DFT results

cubic Ba₄Te₃O in Pm3̄m; PET-MAD-S 1.6 (machine-learned potential) (remark: doubtful: the cell and its end members may not have kept one structure); mixing enthalpy with respect to Fm3̄m BaO and Fm3̄m BaTe: 330.2 meV/atom